First-principles data

We ran HSE06 on r²SCAN geometries on an O atom (bonded to 2 In and 1 Ga; 2.58 Å from the defect) at an O vacancy holding two H (charge 0; as two H on metals; the missing O was bonded to 3 In and 1 Ga; nearest metals Ga at 2.1 Å, In at 2.2 Å, In at 2.2 Å, In at 2.3 Å and In at 3.6 Å) in amorphous In-Ga-O with In:Ga = 3:1 (remark: such values missed their lab check; a learned potential made the glass) and found that its ¹⁷O quadrupolar coupling constant C_Q is 5.11 MHz. We ran LAK on r²SCAN geometries on an O atom (bonded to 3 Ga; 3.66 Å from the defect) at an O vacancy (charge +2; the missing O was bonded to 1 In and 2 Ga; nearest metals Ga at 2.1 Å, In at 2.3 Å, Ga at 3.1 Å, Ga at 3.5 Å and In at 3.6 Å) in amorphous In-Ga-O with In:Ga = 1:5 (remark: such values missed their lab check; a learned potential made the glass) and found that its ¹⁷O quadrupolar coupling constant C_Q is -4.87 MHz. When an O atom (neighbours Ga at 1.85 Å (which has 4 O), In at 2.03 Å (4 O), In at 2.18 Å (5 O); 2.21 Å from the defect) at an O vacancy (charge +2; the missing O was bonded to 3 In and 1 Ga; nearest metals In at 2.2 Å, In at 2.3 Å, In at 2.5 Å, Ga at 2.6 Å and Ga at 3.1 Å) in amorphous indium gallium zinc oxide with an atomic ratio of In:Ga:Zn = 2:1:3 is calculated with HSE06 on r²SCAN geometries (remark: such values missed their lab check; a learned potential made the glass), the ¹⁷O quadrupolar coupling constant C_Q is 6.43 MHz and the asymmetry parameter of the nuclear quadrupole interaction is 0.38. We ran LAK on r²SCAN geometries on an O atom (bonded to 1 In and 2 Ga; 3.93 Å from the defect) at an O vacancy (charge 0; the missing O was bonded to 1 In, 2 Ga and 1 Zn; nearest metals In at 1.6 Å, Ga at 2.0 Å, Zn at 2.1 Å, Ga at 2.2 Å and Zn at 3.6 Å) in amorphous In-Ga-Zn oxide (In:Ga:Zn = 1:3:2) (remark: such values missed their lab check; a learned potential made the glass) and found that its ¹⁷O quadrupolar coupling constant C_Q is 4.99 MHz. We ran r2SCAN meta-GGA on an O atom (bonded to 3 Ga; to 1 In and 2 Ga without the defect; 2.16 Å from the defect) at an O vacancy (charge 0; the missing O was bonded to 2 In and 2 Ga; nearest metals In at 1.8 Å, Ga at 1.8 Å, In at 2.1 Å, Ga at 2.3 Å and Ga at 3.7 Å) in amorphous In-Ga-O with In:Ga = 2:1 (remark: such values missed their lab check; a learned potential made the glass) and found that its ¹⁷O quadrupolar coupling constant C_Q is 5.53 MHz and its asymmetry parameter of the nuclear quadrupole interaction is 0.27. We ran LAK on r²SCAN geometries on an O atom (bonded to 1 In, 1 Ga and 1 Zn at 1.83 to 2.11 Å) in amorphous In-Ga-Zn oxide (In:Ga:Zn = 2:3:1) (defect-free, quenched sample 3) (remark: such values missed their lab check; a learned potential made the glass) and found that its ¹⁷O quadrupolar coupling constant C_Q is 4.67 MHz. When an O atom (bonded to 4 Zn; 3.51 Å from the defect) at an O vacancy holding one H (charge +1; as H on metal; the missing O was bonded to 3 Zn; nearest metals Zn at 1.7 Å, Zn at 1.8 Å, Zn at 2.7 Å, Zn at 2.9 Å and Zn at 3.2 Å) in amorphous In-Zn-O with In:Zn = 1:2 is calculated with LAK on r²SCAN geometries (remark: such values missed their lab check; a learned potential made the glass), the ¹⁷O quadrupolar coupling constant C_Q is 2.08 MHz. When an O atom (bonded to 3 Ga; 2.57 Å from the defect) at interstitial H (charge -1; as H on metal; nearest metals Ga at 1.6 Å, Ga at 1.8 Å, Zn at 2.8 Å, Ga at 3.1 Å and In at 3.2 Å) in amorphous In-Ga-Zn oxide (In:Ga:Zn = 1:4:1) is calculated with LAK on r²SCAN geometries (remark: such values missed their lab check; a learned potential made the glass; usually not the lowest form at this charge), the ¹⁷O quadrupolar coupling constant C_Q is 5.75 MHz. We ran r²SCAN with semicore states on an O atom (bonded to 2 In and 1 Ga at 1.91 to 2.15 Å) in amorphous phase of InGaZnO₄ (3 K/ps quench) (pristine structure from quench run 6) (remark: such values missed their lab check; a learned potential made the glass) and found that its ¹⁷O quadrupolar coupling constant C_Q is 3.97 MHz. We ran LAK on r²SCAN geometries on an O atom (bonded to 1 Ga and 3 Zn; 3.34 Å from the defect) at an O vacancy (charge +2; the missing O was bonded to 2 In and 1 Zn; nearest metals In at 1.7 Å, In at 2.4 Å, Zn at 2.8 Å, Ga at 3.1 Å and Zn at 3.5 Å) in amorphous indium gallium zinc oxide with an atomic ratio of In:Ga:Zn = 2:1:2 (remark: such values missed their lab check; a learned potential made the glass) and found that its ¹⁷O quadrupolar coupling constant C_Q is 1.74 MHz. When an O atom (bonded to 3 Ga; 3.08 Å from the defect) at an O vacancy (charge +2; the missing O was bonded to 3 Ga; nearest metals Ga at 2.0 Å, Ga at 2.5 Å, Ga at 3.1 Å, Ga at 3.5 Å and Ga at 3.5 Å) in amorphous Ga-Zn oxide (Ga:Zn = 2:1) is calculated with LAK on r²SCAN geometries (remark: such values missed their lab check; a learned potential made the glass), the ¹⁷O quadrupolar coupling constant C_Q is 5.32 MHz. We ran LAK on r²SCAN geometries on an O atom (bonded to 3 Ga; 3.36 Å from the defect) at interstitial H (charge -1; as a hydroxyl; nearest metals Ga at 2.4 Å, Ga at 2.5 Å, Ga at 2.5 Å, Ga at 2.7 Å and Ga at 2.9 Å) in amorphous Ga-Zn-O with Ga:Zn = 5:1 (remark: such values missed their lab check; a learned potential made the glass; metals trap two of the electrons; includes a lasting rearrangement of the glass) and found that its ¹⁷O quadrupolar coupling constant C_Q is 5.03 MHz. When an O atom (bonded to 4 In at 2.07 to 2.49 Å) in non-crystalline In₂O₃ (pristine structure from quench run 5) is calculated with r²SCAN with semicore states (remark: such values missed their lab check; a learned potential made the glass), the ¹⁷O quadrupolar coupling constant C_Q is -1.31 MHz. We ran HSE06 on r²SCAN geometries on an O atom (bonded to 2 In and 2 Ga; 3.93 Å from the defect) at interstitial H (charge +1; as a hydroxyl; nearest metals Ga at 2.5 Å, Ga at 2.6 Å, Ga at 2.8 Å, Ga at 2.9 Å and In at 3.1 Å) in amorphous In-Ga-O with In:Ga = 1:2 (remark: such values missed their lab check; a learned potential made the glass; includes a lasting rearrangement of the glass) and found that its ¹⁷O quadrupolar coupling constant C_Q is -2.08 MHz. We ran r2SCAN meta-GGA on an O atom (bonded to 3 In and 1 Ga; 3.15 Å from the defect) at an O vacancy (charge 0; the missing O was bonded to 4 In; nearest metals In at 1.8 Å, In at 2.1 Å, In at 2.2 Å, In at 2.8 Å and In at 3.5 Å) in amorphous indium gallium zinc oxide with an atomic ratio of In:Ga:Zn = 4:1:1 (remark: such values missed their lab check; a learned potential made the glass; includes a lasting rearrangement of the glass) and found that its ¹⁷O quadrupolar coupling constant C_Q is -4.11 MHz and its asymmetry parameter of the nuclear quadrupole interaction is 0.83. When an O atom (bonded to 3 In and 1 Zn at 2.03 to 2.22 Å) in amorphous indium gallium zinc oxide with an atomic ratio of In:Ga:Zn = 3:2:1 (pristine structure from quench run 5) is calculated with LAK on r²SCAN geometries (remark: such values missed their lab check; a learned potential made the glass), the ¹⁷O quadrupolar coupling constant C_Q is -2.37 MHz. We ran HSE06 on r²SCAN geometries on an O atom (bonded to 2 In and 2 Zn; 3.44 Å from the defect) at an O vacancy holding one H (charge +1; as H on metal; the missing O was bonded to 3 In; nearest metals In at 2.1 Å, In at 2.2 Å, In at 2.5 Å, Zn at 3.1 Å and Zn at 3.1 Å) in amorphous In-Zn-O with In:Zn = 2:1 (remark: such values missed their lab check; a learned potential made the glass; the sign means little, as η is near 1) and found that its ¹⁷O quadrupolar coupling constant C_Q is 1.98 MHz. We ran r2SCAN meta-GGA on an O atom (bonded to 3 Ga; 3.63 Å from the defect) at interstitial H (charge +1; as a hydroxyl; nearest metals Ga at 2.4 Å, Zn at 2.6 Å, Zn at 2.6 Å, Ga at 2.6 Å and Zn at 2.7 Å) in amorphous Ga-Zn-O with Ga:Zn = 1:1 (remark: such values missed their lab check; a learned potential made the glass) and found that its ¹⁷O quadrupolar coupling constant C_Q is 6.40 MHz and its asymmetry parameter of the nuclear quadrupole interaction is 0.56. We ran r2SCAN meta-GGA on an O atom (bonded to 2 In and 1 Zn; 3.23 Å from the defect) at an O vacancy holding one H (charge +1; as H on metal; the missing O was bonded to 2 In and 1 Ga; nearest metals Ga at 1.8 Å, In at 2.1 Å, In at 2.6 Å, In at 3.2 Å and In at 3.7 Å) in amorphous In-Ga-Zn oxide (In:Ga:Zn = 3:1:1) (remark: such values missed their lab check; a learned potential made the glass; the sign means little, as η is near 1) and found that its ¹⁷O quadrupolar coupling constant C_Q is 5.10 MHz and its asymmetry parameter of the nuclear quadrupole interaction is 0.99. When an O atom (bonded to 2 In and 2 Zn; 3.15 Å from the defect) at an O vacancy holding one H (charge -1; as H on metal; the missing O was bonded to 3 In and 1 Zn; nearest metals In at 2.0 Å, In at 2.0 Å, Zn at 2.3 Å, In at 2.5 Å and In at 3.7 Å) in amorphous In-Ga-Zn oxide (In:Ga:Zn = 5:1:3) is calculated with r2SCAN meta-GGA (remark: such values missed their lab check; a learned potential made the glass; it may ionize in a larger cell; metals trap two of the electrons, and in HSE06 such forms are almost never as stable as charge +1; the sign means little, as η is near 1), the ¹⁷O quadrupolar coupling constant C_Q is -2.49 MHz and the asymmetry parameter of the nuclear quadrupole interaction is 0.98. We ran r2SCAN meta-GGA on an O atom (bonded to 1 In and 2 Ga; 3.89 Å from the defect) at interstitial H (charge +1; as a hydroxyl; nearest metals Zn at 2.2 Å, Zn at 2.6 Å, Ga at 2.7 Å, Ga at 2.8 Å and In at 2.9 Å) in amorphous indium gallium zinc oxide with an atomic ratio of In:Ga:Zn = 1:2:1 (remark: such values missed their lab check; a learned potential made the glass) and found that its ¹⁷O quadrupolar coupling constant C_Q is 6.03 MHz and its asymmetry parameter of the nuclear quadrupole interaction is 0.70. We ran HSE06 on r²SCAN geometries on an O atom (bonded to 1 Ga and 3 Zn; 3.20 Å from the defect) at an O vacancy (charge +2; the missing O was bonded to 1 In, 1 Ga and 2 Zn; nearest metals Zn at 2.1 Å, Zn at 2.3 Å, Ga at 2.3 Å, In at 2.6 Å and Ga at 2.9 Å) in amorphous In-Ga-Zn oxide (In:Ga:Zn = 1:1:4) (remark: such values missed their lab check; a learned potential made the glass) and found that its ¹⁷O quadrupolar coupling constant C_Q is -2.89 MHz. When an O atom (bonded to 3 In and 1 Zn at 2.02 to 2.30 Å) in amorphous In-Zn-O with In:Zn = 5:1 (pristine structure from quench run 5) is calculated with LAK on r²SCAN geometries (remark: such values missed their lab check; a learned potential made the glass), the ¹⁷O quadrupolar coupling constant C_Q is -2.22 MHz. We ran HSE06 on r²SCAN geometries on an O atom (of a hydroxyl; neighbours Zn at 2.03 Å (which has 5 O), Zn at 2.19 Å (3 O), Zn at 2.19 Å (5 O); H at 0.977 Å; 0.98 Å from the defect) at interstitial H (charge -1; as a hydroxyl; nearest metals Zn at 2.5 Å, Zn at 2.6 Å, Zn at 2.7 Å, Zn at 2.7 Å and Zn at 2.8 Å) in amorphous In-Zn oxide (In:Zn = 1:3) (remark: such values missed their lab check; a learned potential made the glass; it may ionize in a larger cell; metals trap two of the electrons, and in HSE06 such forms are almost never as stable as charge +1; includes a lasting rearrangement of the glass) and found that its ¹⁷O quadrupolar coupling constant C_Q is -5.59 MHz and its asymmetry parameter of the nuclear quadrupole interaction is 0.63. We ran LAK on r²SCAN geometries on an O atom (bonded to 1 In and 3 Zn at 1.96 to 2.10 Å) in amorphous In-Zn oxide (In:Zn = 1:5) (defect-free, quenched sample 4) (remark: such values missed their lab check; a learned potential made the glass; the sign means little, as η is near 1) and found that its ¹⁷O quadrupolar coupling constant C_Q is 3.03 MHz. When an O atom (bonded to 4 Zn; 3.96 Å from the defect) at an O vacancy (charge 0; the missing O was bonded to 5 Zn; nearest metals Zn at 1.9 Å, Zn at 2.0 Å, Zn at 2.1 Å, Zn at 2.4 Å and Zn at 2.6 Å) in amorphous Ga-Zn oxide (Ga:Zn = 1:5) is calculated with r2SCAN meta-GGA (remark: such values missed their lab check; a learned potential made the glass), the ¹⁷O quadrupolar coupling constant C_Q is -2.15 MHz and the asymmetry parameter of the nuclear quadrupole interaction is 0.89. When an O atom (bonded to 3 In; 3.63 Å from the defect) at an O vacancy with one H 2.1 Å away (charge -1; as H on metal; the missing O was bonded to 3 In and 1 Zn; the metals nearest to the vacant site are In at 1.6 Å, In at 1.8 Å, Zn at 2.4 Å, In at 2.8 Å and In at 3.5 Å) in amorphous indium gallium zinc oxide with an atomic ratio of In:Ga:Zn = 10:1:1 is calculated with LAK on r²SCAN geometries (remark: such values missed their lab check; a learned potential made the glass; it may ionize in a larger cell; metals trap two of the electrons, and in HSE06 such forms are almost never as stable as charge +1), the ¹⁷O quadrupolar coupling constant C_Q is -4.58 MHz.